First-principles data

crystal; case; functional; B-H bond length in the transition state (breaking bond) [angstrom]; magnitude of the imaginary vibrational wavenumber at the saddle point, slab kept rigid [cm⁻¹]; net Bader charge on the adsorbate in the activated complex [e]; ZPE correction to the forward barrier [eV]
the reaction BH3* → BH2* + H* on Mo(110) precovered with 6.2 Br per nm²; 1.12 nm² cell; rev-vdW-DF2; 1.82; 626; -0.86; -0.11